Calculated properties

Q: What does HSE06 give for Ti incorporated on the Hf sublattice neighboring F incorporated on the O sublattice in monoclinic HfO2 [P21/c, No. 14] (charge 0, spin 1/2, on the O site with 3 Hf at a mean 2.08 Å, about C1 symmetry, nucleus: Ti with 6 O at 2.00 to 2.32 Å and 1 F at 2.21 Å, part of the defect and with the most spin)?
A: The net spin on the atom (in its Voronoi cell) is 0.912 electrons, the net s spin on the atom (in its PAW sphere) is 0.005 electrons, the net p spin on the atom (in its PAW sphere) is 0.006 electrons and the net d spin on the atom (in its PAW sphere) is 0.880 electrons.